Compound; Space group; Functional; Result
Ca1 Pd2 Zn2; No. 139; DFT (r2SCAN); "magnitude of the Pd quadrupole coupling constant 88.1 MHz; highest-frequency Pd NQR line 26.4 MHz; zz component of the Zn electric-field-gradient tensor in its principal axis system 0.67 ×10²¹ V/m²; electric field gradient asymmetry η at the zinc nucleus 0.00; magnitude of the Zn quadrupole coupling constant 1.96 MHz; highest-frequency Zn NQR line 0.589 MHz"
Ca2CoSi2O7; P-421m; r2SCAN+U; "magnitude of the Co quadrupole coupling constant 10.5 MHz; highest-frequency Co NQR line 2.26 MHz; zz component of the Si electric-field-gradient tensor in its principal axis system 3.74 ×10²¹ V/m²; electric field gradient asymmetry η at the silicon nucleus 0.89"
Ca1 Co2 Ga5; No. 71; DFT (r2SCAN); "magnitude of the Co quadrupole coupling constant 8.15 MHz; highest-frequency Co NQR line 1.66 MHz"
Ni14GeSb; P4/mmm; DFT (r2SCAN); "magnitude of the Sb quadrupole coupling constant 52.4 MHz; highest-frequency Sb NQR line 15.7 MHz"
Ba3 Hf2 La1 O9; No. 164; DFT (r2SCAN); "magnitude of the Hf quadrupole coupling constant 149 MHz; highest-frequency Hf NQR line 32.0 MHz"
Ir2 Ni2 V1; No. 12; DFT (r2SCAN); "magnitude of the Ni quadrupole coupling constant 3.88 MHz; highest-frequency Ni NQR line 1.97 MHz"
Cs2 F7 K1 Zn2; No. 139; DFT (r2SCAN); "magnitude of the K quadrupole coupling constant 0.036 MHz; highest-frequency K NQR line 0.018 MHz; zz component of the Zn electric-field-gradient tensor in its principal axis system -3.07 ×10²¹ V/m²; electric field gradient asymmetry η at the zinc nucleus 0.00; magnitude of the Zn quadrupole coupling constant 9.06 MHz; highest-frequency Zn NQR line 2.72 MHz"
Cu2 Mg5 Sr1; No. 71; DFT (r2SCAN); "magnitude of the Cu quadrupole coupling constant 3.99 MHz; highest-frequency Cu NQR line 2.15 MHz"